compound	symmetry	system	theory	result
Y2InGaS6	P-6m2	-	r2SCAN	hole eff. mass (directional harmonic avg.) 0.734 m0
Hf₂NbO₈Zr	Amm2	ε_[100] = -0.75%, uniaxial	PBEsol	lattice parameter a 3.533 Å; unit-cell edge length b 7.157 Å; lattice parameter c 10.21 Å; volumetric mass density 8.604 g/cm³; average nearest-neighbour interatomic distance 2.055 Å; shortest Zr nearest-neighbour distance 2.070 Å